DFT results

ωB97M-V//ωB97X-D3(BJ) run on gas-phase dissociative electron attachment e⁻ + PH2(NEtMe) → PH(NEtMe) + H⁻ (remark: not checked against measurements) finished: thermodynamic threshold energy at 0 K = 2.37 eV
PBE0-D3(BJ)//ωB97X-D3(BJ) run on dissociative electron attachment to gas-phase HfCl3(O2CH) forming O2CH⁻ and HfCl3 (remark: not checked against measurements) finished: thermodynamic threshold energy at 0 K = 2.08 eV
ωB97M-V//ωB97X-D3(BJ) run on electron-induced dipolar dissociation of gaseous SeS2 into S⁻ and SeS⁺ (remark: not checked against measurements; spin-contaminated) finished: thermodynamic threshold energy at 0 K = 9.26 eV
B2GP-PLYP-D3(BJ)//ωB97X-D3(BJ) run on reaction GeH(OH)2(g) + e⁻ → GeH(OH)⁺(g) + OH⁻(g) + e⁻ (remark: not checked against measurements) finished: thermodynamic threshold energy at 0 K = 10.00 eV
r2SCAN-D4//ωB97X-D3(BJ) run on electron-induced dipolar dissociation of gaseous SeOF3 into O⁻ and SeF3⁺ (remark: not checked against measurements) finished: thermodynamic threshold energy at 0 K = 10.31 eV
ωB97M-V//ωB97X-D3(BJ) run on gas-phase dissociative electron attachment e⁻ + Mo(iPr)Cl5 → MoCl5 + iPr⁻ (remark: not checked against measurements) finished: thermodynamic threshold energy at 0 K = 0.74 eV
r2SCAN-D4//ωB97X-D3(BJ) run on gas-phase ion-pair formation e⁻ + SnH2(py) → SnH2⁻ + pyridine⁺ + e⁻, py: pyridine (remark: not checked against measurements) finished: thermodynamic threshold energy at 0 K = 8.48 eV
CCSD(T)//ωB97X-D3(BJ) run on the gas-phase ion-pair formation e⁻ + SnCl2(NH2) → SnCl2⁺ + NH2⁻ + e⁻ (remark: not checked against measurements) finished: thermodynamic threshold energy at 0 K = 10.52 eV
CCSD(T)//ωB97X-D3(BJ) run on gas-phase dissociative ionization e⁻ + TaCl(NMe2) → Ta(NMe2) + Cl⁺ + 2 e⁻ (remark: not checked against measurements; a ground state's spin is unsure) finished: thermodynamic threshold energy at 0 K = 17.91 eV
PBE0-D3(BJ)//ωB97X-D3(BJ) run on gas-phase DEA reaction Rh(O)H2 + e⁻ → RhH2 + O⁻ (remark: not checked against measurements) finished: thermodynamic threshold energy at 0 K = 1.96 eV
PBE0-D3(BJ)//ωB97X-D3(BJ) run on O-loss channel forming PCl⁻ in DEA to gaseous POCl (remark: not checked against measurements) finished: thermodynamic threshold energy at 0 K = 5.18 eV
PBE0-D3(BJ)//ωB97X-D3(BJ) run on Br-loss channel forming SiFClI⁻ in DEA to gaseous SiFClBrI (remark: not checked against measurements) finished: thermodynamic threshold energy at 0 K = 0.97 eV
B2GP-PLYP-D3(BJ)//ωB97X-D3(BJ) run on gas-phase ion-pair formation e⁻ + BMe3(AsH3) → BMe2(AsH3)⁺ + CH3⁻ + e⁻ (remark: not checked against measurements) finished: thermodynamic threshold energy at 0 K = 9.25 eV
PBE0-D3(BJ)//ωB97X-D3(BJ) run on the gas-phase dissociative ionization e⁻ + GeCl2(OiPr) → GeCl(OiPr) + Cl⁺ + 2 e⁻ (remark: not checked against measurements) finished: thermodynamic threshold energy at 0 K = 14.94 eV
B2GP-PLYP-D3(BJ)//ωB97X-D3(BJ) run on gas-phase dissociative ionization e⁻ + Sn(OH)(dmap) → Sn(OH)⁺ + dmap + 2 e⁻, dmap: 1-dimethylamino-2-propoxo (remark: not checked against measurements) finished: thermodynamic threshold energy at 0 K = 11.04 eV
ωB97M-V//ωB97X-D3(BJ) run on gas-phase dissociative ionization e⁻ + Zr(OEt)3 → Zr(OEt)2⁺ + OEt + 2 e⁻ (remark: not checked against measurements; a structure keeps a stray imaginary mode) finished: thermodynamic threshold energy at 0 K = 10.75 eV